Formula & Symmetry & Method & Remark & Mixing energy relative to CuGeO$_3$ and CuSnO$_3$ in the Pmma structure [meV/atom] \\
\hline
Cu$_2$SnGeO$_6$ & Pmm2 & rVV10 & not the ground state; doubtful: the cell and its end members may not have kept one structure & 31.22 \\